Calculated properties

Pd4Mg3Si (I4/mmm, tetragonal) | r2SCAN+rVV10 | rigidity modulus: 34 GPa | tensile modulus: 94 GPa
ScNbSi (Pnma) | r2SCAN | rigidity modulus: 61 GPa | tensile modulus: 157 GPa
RuFe (Pm-3m, cubic) | r2SCAN | rigidity modulus: 115 GPa | tensile modulus: 296 GPa
Sc3P2Te (P63/mmc, hexagonal) | r2SCAN | rigidity modulus: 63 GPa | tensile modulus: 153 GPa
IrNiTm (Imma, orthorhombic) | r2SCAN | rigidity modulus: 70 GPa | tensile modulus: 186 GPa
MgMoN2 (P63/mmc) | r2SCAN | rigidity modulus: 202 GPa | tensile modulus: 483 GPa
Zr3SiC (Cmcm) | r2SCAN | rigidity modulus: 97 GPa | tensile modulus: 241 GPa
Sn3InCa3 (P-1, triclinic) | r2SCAN+rVV10 | rigidity modulus: 21 GPa | tensile modulus: 55 GPa
ZrSiS (P4/nmm) | r2SCAN+rVV10 | rigidity modulus: 96 GPa | tensile modulus: 234 GPa
Rh3Ge (I4/mcm, tetragonal) | r2SCAN | rigidity modulus: 79 GPa | tensile modulus: 214 GPa
NiMnSi2 (P21, monoclinic) | r2SCAN+rVV10 | rigidity modulus: 113 GPa | tensile modulus: 284 GPa
Zn2Ag3Ba (P6/mmm, hexagonal) | r2SCAN+rVV10 | rigidity modulus: 24 GPa | tensile modulus: 65 GPa
Fe5Al2Si (I4/mmm) | r2SCAN | rigidity modulus: 73 GPa | tensile modulus: 188 GPa
AuAgI4 (C2/c, monoclinic) | r2SCAN+rVV10 | rigidity modulus: 8 GPa | tensile modulus: 21 GPa
WTaO5 (C2/c, monoclinic) | r2SCAN+U | rigidity modulus: 106 GPa | tensile modulus: 275 GPa
TiMn8Ni9Al18 (C2/m) | r2SCAN | rigidity modulus: 80 GPa | tensile modulus: 197 GPa
PdSrTeO6 (P312, trigonal) | r2SCAN | rigidity modulus: 48 GPa | tensile modulus: 126 GPa
CaIr2B2 (Fddd) | r2SCAN | rigidity modulus: 65 GPa | tensile modulus: 174 GPa
Tc2Nb3 (P4/mmm, tetragonal) | r2SCAN | rigidity modulus: 103 GPa | tensile modulus: 270 GPa
Sn3Pd (Cmce, orthorhombic) | PBEsol | rigidity modulus: 29 GPa | tensile modulus: 78 GPa
W2Ba3O9 (R-3c, rhombohedral) | r2SCAN | rigidity modulus: 26 GPa | tensile modulus: 69 GPa
USr6O8 (Fm-3m, cubic) | r2SCAN | rigidity modulus: 53 GPa | tensile modulus: 133 GPa
Sn4RhNi (I422, tetragonal) | r2SCAN | rigidity modulus: 53 GPa | tensile modulus: 136 GPa
Zr6Cr7 (C2/m) | r2SCAN | rigidity modulus: 35 GPa | tensile modulus: 92 GPa
CuAlTeSe (I212121) | r2SCAN+rVV10 | rigidity modulus: 29 GPa | tensile modulus: 75 GPa
Mg6LaGe2 (P4/mmm, tetragonal) | r2SCAN | rigidity modulus: 35 GPa | tensile modulus: 85 GPa
CoNdGe3 (I4mm, tetragonal) | r2SCAN | rigidity modulus: 58 GPa | tensile modulus: 146 GPa
Pd5Rh (P-3m1, trigonal) | r2SCAN+rVV10 | rigidity modulus: 71 GPa | tensile modulus: 190 GPa
cubic Ti2C | r2SCAN | rigidity modulus: 79.6 GPa | tensile modulus: 203 GPa
Sr2Ag5In3 (Ibam) | r2SCAN | rigidity modulus: 10 GPa | tensile modulus: 28 GPa
Sn4Cu9Nd (I4/mcm, tetragonal) | r2SCAN | rigidity modulus: 52 GPa | tensile modulus: 136 GPa
V8IrZr3Ca4O32 (C2, monoclinic) | r2SCAN | rigidity modulus: 49 GPa | tensile modulus: 132 GPa